HSEsol predicts that AgZn₂AlTe₄ (I4̄2m, tetragonal) has a computed band gap of 2.03 eV. HSE06 predicts that Be3ScN3 (R-3) has a computed band gap of 3.19 eV. G0W0 with spin-orbit coupling predicts that OsAsSe (P21/c) has a computed band gap of 1.30 eV. r2SCAN predicts that Ti₂Pt₃AuAl₁₄ (P4mm, tetragonal) has a computed band gap of 0.00 eV. DD-RSH-CAM with spin-orbit coupling predicts that BaLu₂Se₄ (Pnma, orthorhombic) has a computed band gap of 2.40 eV. HSE06 gives CuPSe₂ (P2₁/c, monoclinic) a computed band gap of 1.27 eV. r2SCAN gives YIn2O2 (P-3m1) a computed band gap of 0.00 eV. r2SCAN gives MgS (P4mm, tetragonal) (NSP calculation) a computed band gap of 1.61 eV. HSE06 gives Mg₂ZnBeTe₄ (I4̄, tetragonal) a computed band gap of 3.08 eV. HSE06 gives BaNd₂In₂O₇ (P4₂/mnm, tetragonal) (remark: 4f levels left out) a computed band gap of 4.06 eV. r2SCAN gives Bi₇Ta₃O₁₈ (C2/m, monoclinic) a computed band gap of 2.86 eV. r2SCAN predicts that ordered Hg₀.₂Cd₀.₈O (I4/m, tetragonal) has a computed band gap of 0.00 eV. PBEsol predicts that Ta₃SiB₄ (Pmmm, orthorhombic) has a computed band gap of 0.00 eV. HSE06 predicts that Ra₂GeO₄ (Cmce, orthorhombic) has a computed band gap of 4.83 eV. evGW0 predicts that AlS (P6₃/mmc, hexagonal) has a computed band gap of 2.93 eV. r2SCANh gives Ag15GaBP15N32 (I-4) a computed band gap of 2.43 eV. r2SCAN gives Pt3Al7 (Im-3m) a computed band gap of 0.00 eV. G0W0 with spin-orbit coupling gives rock-salt SrO a computed band gap of 5.60 eV. As measured, it has a band gap of 5.8 eV. PBEsol predicts that Th2HfSnC2 (P63/mmc) has a computed band gap of 0.00 eV. HSE06 predicts that Rb₂Si₄O₉ (P6̄2m, hexagonal) has a computed band gap of 5.04 eV. HSE06 predicts that Si5C5H2 (P-3m1) has a computed band gap of 2.82 eV. HSE06 gives KCuHfTeSe₂ (C2/m, monoclinic) a computed band gap of 0.48 eV. G0W0 with spin-orbit coupling predicts that OsAs₄ (P2₁/c, monoclinic) has a computed band gap of 0.38 eV. G0W0 with spin-orbit coupling gives Be₃B₇N₇Te₃ (P1̄, triclinic) a computed band gap of 2.93 eV.